Computed values

| Compound | Symmetry | System | experiment | Functional | Result |
|---|---|---|---|---|---|
| ZnMgO₂ | Cmmm | biaxial ε∥ = -1.5%, (001) plane | - | r2SCAN | ΔE vs. the undeformed cell 2.395 meV per atom; mean in-plane stress σ∥ (positive = tensile) -1.932 GPa |
| In₄GaP₂As₃ | Imm2 | biaxial ε∥ = +1%, (001) plane | - | PBEsol | ΔE vs. the undeformed cell 1.343 meV per atom; mean in-plane stress σ∥ (positive = tensile) 0.822 GPa |
| Zn₂OS | Pmmn | - | - | mBEEF | hole effective mass (harmonic mean over directions) 0.636 m0 |
| PtBaSi₃ | I4mm | - | - | optB86b-vdW | E_form -0.66 eV per atom |
| Ga₂Ba₃O₆ | I4/mmm | - | - | r2SCAN | electron band mass 0.39 m0 |
| L10 PtCo | - | - | PtCo (phase not stated): band gap = 0 eV (metallic, no gap) | AM05 | calculated electronic band gap 0.00 eV |
| KGaSi | P-6m2 | - | - | PBEsol | elastic tensor component C33 47.14 GPa; elastic tensor component C44 12.83 GPa; polycrystalline Poisson's ratio ν (Hill average) 0.209; polycrystalline longitudinal sound velocity 4.937 km/s; vt (polycrystal) 2.996 km/s; Debye temperature from elastic constants 330.5 K |
| Al₂SiTe | I4̄2d | - | - | LDA | Debye temperature from elastic constants 337.2 K |